Computed values

AlOZr3(130) surface (space group Cmcm) / r²SCAN / workfunction: 3.78 eV
C3Ca2O9Sr (space group P31c) / the RPA on formation and cohesion (on r2SCAN's orbitals) / RPA cohesive energy: 5.62 eV atom⁻¹ / RPA formation energy: -2.42 eV atom⁻¹
Mg3SSe2 (space group P-3m1) / derived from diffusion Monte Carlo on cohesion (with LDA's fixed nodes) and from the RPA on formation and cohesion (on r2SCAN's orbitals) / cohesive-energy deficit in the random-phase approximation (RPA): 0.19 eV atom⁻¹
Cd5STe4 (space group P3m1) / HSE / calculated direct band gap: 1.04 eV
Li8Sb2Te (space group Immm) / HSE / calculated VBM–CBM gap: 1.43 eV
Co17La2 (space group R-3m) / PBEsol, harmonic / lowest non-acoustic phonon frequency at Γ using the PBEsol functional (negative values denote imaginary modes): 84 cm^-1 / highest zone-centre vibrational frequency in PBEsol neglecting LO–TO splitting: 321 cm^-1 / minimum phonon wavenumber over wave vectors that double the unit cell (DFT-PBEsol, negative when imaginary): 67 cm^-1 / PBEsol frequency of the most unstable phonon mode (negative, or 0 if no mode is unstable): 0 cm^-1 / highest phonon frequency calculated with PBEsol: 330 cm^-1 / PBEsol mean phonon frequency ⟨ω⟩: 184 cm^-1
Y3IrO (space group Cmcm) / r²SCAN / magnetization M: 0.00 Bohr magnetons per atom
anti-Ruddlesden-Popper Ca4OP2 / diffusion Monte Carlo on cohesion (with LDA's fixed nodes) / E_coh (DMC): 4.29 eV atom⁻¹
Cu2GeS3TeZn (space group P1) / r2SCAN+rVV10 / volume per atom: 20.2 Å³ per atom
FeMnO6Y2 (space group P21/c) / r²SCAN (remark: the magnetic order is undecided) / max. atomic moment: 3.76 Bohr magnetons / magnetisation μ0M: 0.10 T / energetic preference for ferromagnetism over the lowest-lying alternative ordering: -134 meV per magnetic atom
LaAu (space group Pm-3m) / r²SCAN / magnetization M: 0.00 Bohr magnetons per atom
GeTbTi (space group I4/mmm), no spin / r²SCAN / incompressibility: 92 GPa
AlF4Rb (space group P4/mbm), wavelength: 589 / HSE / n(589 nm, HSE06): 1.41 / birefringence at 589 nm from the HSE06 band structure: 0.008
TaCu3 (space group Fm-3m), (331) surface / r²SCAN / workfunction: 4.81 eV
Ag3CsSe2 (space group C2/m) / derived from r2SCAN and from the RPA on the volume (on r2SCAN's orbitals) / RPA contraction: 3.0 %
half-Heusler NiSnZr / r²SCAN / mass density: 7.81 g/cm³ / E_compound − E_competing phases: -204 meV atom⁻¹ / cohesive energy (E_coh): 5.29 eV atom⁻¹; vs expt.: density 7.81 g/cm³ (MgAgAs type, X-ray density, X-ray powder diffraction)